PET-OMat-S (machine-learned potential) gives a neutral hafnium antisite on the silicon site (site 1 of 2) in tetragonal HfZrSi₂O₈ in I-4m2, no. 119 (pure-element reservoirs, 36-atom supercell) a formation energy of 0.95 eV.
PET-MAD-S 1.6 (machine-learned potential) gives a neutral vacancy on the tellurium sublattice in monoclinic Cu₃TeS₃Cl in Cm, no. 8 ((11-20) biaxial strain ε = +0.5%, 32-atom cell, relative to the pure elements) a formation energy of 2.07 eV.